A Zn_{Sn} center in Ba4CaAl5Sn (space group P-6m2) (1-in-4 replacement) was studied in r2SCAN+rVV10, where its density of states within about 0.4 eV of the Fermi level equals 0.382 states/eV per atom.
Within HISS, La2Ni3PtGe4 (space group P-4m2) is found to have a theoretical band gap of 0.00 eV.
Within PET-MAD-S 1.6 (machine-learned potential), La3Y2Sc4Ga6 (space group F222) is found to have a transverse speed of sound in a polycrystal of 2.153 km/s and an elastic Debye temperature of 244.8 K.
Within PBEsol, the InGaTe3 (001) surface (space group P21/c) (d_slab = 5.5 Å) is found to have a surface energy of 0.19 J/m².
Within r2SCAN+rVV10, a Si_{Al} center in V6MoAl (space group Amm2) (1-in-4 replacement) is found to have a density of states within about 0.4 eV of the Fermi level of 1.035 states/eV per atom.
Within r2SCAN, TaTiV2Si2 (space group P4mm) is found to have a density of 7.410 g/cm³, a mean distance to the nearest neighbour of 2.540 Å, a mean distance from Ta to its 5 nearest neighbours of 2.602 Å and a mean distance from Ti to its 5 nearest neighbours of 2.602 Å.
A neutral As-on-Mg antisite in Mg2Pd3As2 (space group C2/m) (28-atom cell) was studied in r2SCAN, where its density of states within about 0.4 eV of the Fermi level equals 0.367 states/eV per atom.
TaVP2O10 (space group P4mm) was studied in MACE-MPA-0 (machine-learned potential), where its volume equals 12.2 Å³ per atom.
Within HSE06, a Ge_{B} center (site 2 of 2) in Ba5B4O10F2 (space group C2/c) (1-in-8 replacement) is found to have a lattice constant a of 21.03 Å, a lattice constant b of 7.056 Å, a lattice constant c of 8.934 Å, a mean distance from the doped site to its 3 nearest neighbours of 1.781 Å and a change in volume per atom of 3.620 %.
Ti substituting for Ta in TaRuNiCu (space group Pmmm) (1 in 8) was studied in HSE06, where its density of states within about 0.4 eV of the Fermi level equals 0.168 states/eV per atom.
Within HSE06, a neutral V_{Zn} center (5-fold site) in Sr2Zn3Ga4Si (space group P-4m2) (30-atom simulation cell, with respect to the elemental phases) (remark: doubtful: it includes the strain energy of another functional's geometry) is found to have a defect formation energy of 1.07 eV.
A neutral Mg_{Ga} center in MgGaAlO4 (space group Cm) (simulation box of 28 atoms) was studied in vdW-DF-cx, where its net spin moment of the cell equals 0.999 μB and its largest spin moment on one atom equals 0.233 μB.
the Sc3NiAl3Si2 (10-10) surface (space group P-62m) (d_slab = 11.3 Å) was studied in HSE06, where its density of states within about 0.2 eV of the Fermi level equals 0.212 states/eV per atom.
Within HSE06, the BaSiTe3 (100) surface (space group P-1) (d_slab = 11.3 Å) is found to have an ionization potential of 5.19 eV.
A Te_{S} center (site 2 of 2) in Y8C3NS4 (space group R-3m) (1-in-8 replacement) was studied in HSE06, where its substitution energy equals 2.44 eV.
V substituting for Hf in HfTe5 (space group Cmcm) (1 in 6) was studied in rMGGAC (remark: doubtful: the moment doesn't fit the electron count, so bands are partly filled on this k-mesh), where its net spin moment of the cell equals 1.258 μB and its largest spin moment on one atom equals 1.778 μB.
An atomically thin sheet of MgBrAt (space group C2/m) (2-layer slab) was studied in optPBE-vdW, where its mean electron mass equals 0.23 electron masses.
A neutral Sr_{Mn} center in Sr2MnTe2F2 (space group P-4m2) (28-atom simulation cell, with respect to the elemental phases) was studied in mBEEF (remark: doubtful: it includes the strain energy of another functional's geometry), where its defect formation energy equals -0.89 eV.
the Rh4Pt5Zn (110) surface (space group P4/mmm) (d_slab = 7.7 Å) was studied in r2SCAN, where its density of states within about 0.2 eV of the Fermi level equals 1.486 states/eV per atom.
the YHOS (010) surface (space group P21/m) (d_slab = 5.8 Å) was studied in HISS, where its ionization potential equals 5.74 eV.
A neutral Hf_{Rh} center in Hf3Rh2Al3 (space group P-62m) (simulation box of 24 atoms) was studied in rMS-RPBEl, where its density of states within about 0.4 eV of the Fermi level equals 0.559 states/eV per atom.
Within r2SCAN, a neutral Rh_{Ru} center in RuRhAl12 (space group Amm2) (56-atom simulation cell, with respect to the elemental phases) is found to have a defect formation energy of 0.00 eV.
Within r2SCAN+SOC, the (010) surface of BaSn5Te6 (space group C2/m) (6.8 Å film) is found to have a work function of 4.70 eV.
A neutral V_{Si} center in SrAuSi (space group P3m1) (54-atom simulation cell, with respect to the elemental phases) was studied in PET-OMat-S (machine-learned potential), where its defect formation energy equals 0.90 eV.